DFT results

Crystal & Symmetry & Case & Method & Remark & Result \\
\hline
gas-phase DEA pathway from Nb(SH)$_4$ to the fragment anion SH⁻ and its neutral counterpart Nb(SH)$_3$ & - & - & ωB97M-V//ωB97X-D3(BJ) & not checked against measurements & minimum energy thermochemically required for the reaction at 0 K 1.13 eV \\
β-gallium oxide & C2/m, #12 & Mg incorporated on the Ga sublattice, on the Ga site with 6 O neighbours at a mean 2.00 Å, net spin 2 μB at charge +1 and 1 μB at charge 0, in a metastable form at charge 0 & HISS & - & ΔQ (+1/0) 2.82 amu^½ Å; largest atom displacement on changing charge state, +1/0 0.22 angstrom \\
GaN(0001) with 75% of the surface Ga atoms terminated by NH$_2$ and 25% by NH$_3$, after replacement of 8.6 NH$_2$/nm² with F & - & 1.05 nm² cell & HSE06//r2SCAN+rVV10 & the polar slab has an unscreened field & shift of the vacuum level from the unmodified surface, relative to the potential deep in the slab 2.11 eV \\
B-doped silica glass with B/Si = 4/15 (simulated as Si$_{30}$B$_8$O$_{72}$) & - & reaction Si-O + HF → Si-F + H-O of one molecule with one Si-O bond, at one 1.61 Å bond picked as typical, with the attacked Si bonded to 4 O, and the leaving O to 2 Si at an angle of 148° to the bond & rev-vdW-DF2 on r2SCAN+rVV10 geometries & barely checked against measurements; the glass is a bond-switching model; probably about 0.2 eV too low, to judge by coupled cluster on molecules & saddle-point energy (isolated molecule + pristine glass taken as zero) 0.95 eV; reaction barrier measured from the molecule's most stable state beside the bond 1.34 eV \\
OsZrSi & Pnma, #62 & r2SCAN structure, axes b < a < c & r2SCAN + SOC + Boltzmann transport with a constant mean free path & the same calculation in r2SCAN missed its lab check; it has a gap, or nearly one, in some functional, so may be no metal & apparent carrier density 1/(e·abs(⟨R$_H$⟩)) at 295 K 0.256 ×10²² cm⁻³; μ$_H$/λ at 295 K (mean free path λ in nm) 1.64 cm2/V·s \\
H in a subsurface interstitial site of stepped Mo(321) & - & 1.8 H atoms/nm², most stable site 2.15 to 4.3 Å deep & rev-vdW-DF2 & - & H vib. freq. (fixed host, min. of 3 modes) 1025 1/cm; H local vibrational mode (LVM) frequency, middle of three, host frozen 1455 1/cm; H vib. freq. (fixed host, max. of 3 modes) 1497 1/cm \\
diamond (carbon) & - & substitutional Pd atom, charge +2, no free-carrier scattering, 1e20 defects/cm³ & PBEsol (partly with r2SCAN force constants) + T-matrix and Boltzmann transport & the same calculation in r2SCAN missed its lab check on dopants that give free carriers; from a small supercell, whose images affect the defect strongly & reduction in lattice thermal conductivity at 300 K 77 %; extra thermal resistivity at T = 300 K 1.4 m K/kW \\
hydroxylated (101) surface of α-cristobalite SiO$_2$, 4.9 OH nm⁻², all single silanols & - & reaction O-SiMe3* + SiH2Cl2 → O-SiH2Cl* + SiMe3Cl (inhibitor's displacement; following O-H* + SiMe3(NMe2) → O-SiMe3* + HNMe2; the grafted Si is bonded to one O of the surface), 1.63 nm² cell & r2SCAN+rVV10 & not checked against measurements & adsorption energy before reaction (negative if bound) -0.43 eV; energy of reaction from isolated reactants to isolated products, at the best site identified -0.01 eV \\
gaseous Au(CO) & - & name: carbonylgold & binary-encounter-Bethe (BEB) theory on Hartree-Fock orbitals with an ωB97M-V threshold & not checked against measurements; Hartree-Fock's electronic state may differ from DFT's & total EI cross section (50 eV) 7.76 Å²; total EI cross section (70 eV) 8.32 Å²; total EI cross section (100 eV) 8.30 Å²; total EI cross section (200 eV) 6.94 Å²; total EI cross section (500 eV) 4.29 Å²; total EI cross section (1000 eV) 2.66 Å² \\
the gas-phase reaction TaCl5 → TaCl4 + Cl & - & - & CCSD(T)//PBE0-D3(BJ) & - & enthalpy of reaction at 298 K 346.9 kJ mol⁻¹ \\
cyclo[CH$_2$CHCHCHCHCH](ads) on Ni(111) & - & - & rev-vdW-DF2 & this method missed its lab check & formation energy referenced to gas-phase CH$_4$ and H$_2$ 4.74 eV \\
the gas-phase ion-pair formation e⁻ + AsH(OH) → As(OH)⁺ + H⁻ + e⁻ & - & - & CCSD(T)//ωB97X-D3(BJ) & not checked against measurements & minimum energy thermochemically required for the reaction at 0 K 10.49 eV \\